DFT results

| compound | space group | theory | wavelength of the reflectance dip [nm] | dip reflectance [%] |
|---|---|---|---|---|
| KNa2Hg4 | #139 | r²SCAN | 530 | 13 |
| Y2ZnGa3 | #44 | r²SCAN | 520 | 45 |
| CaMg2Rh2 | #127 | r²SCAN | 460 | 49 |
| CaHfSb2 | #160 | r²SCAN+rVV10 | 610 | 34 |
| Sr5Ca2Sn3N2 | #65 | r²SCAN | 410 | 36 |
| MgHf3Zr2N6 | C2/m | r²SCAN | 420 | 13 |
| Cs3Ag2PdCl9 | P-3m1 | r²SCAN+rVV10 | 400 | 1 |
| Y3PdPtAgIn3 | #174 | r²SCAN | 450 | 47 |
| CoPd2Al8 | C2/m | r²SCAN | 520 | 51 |
| LiRh2Si | #225 | r²SCAN | 470 | 47 |
| PdAu2Al6 | Immm | r²SCAN | 480 | 16 |
| neptunium dodecaboride (NpB12) | #225 | r²SCAN | 510 | 41 |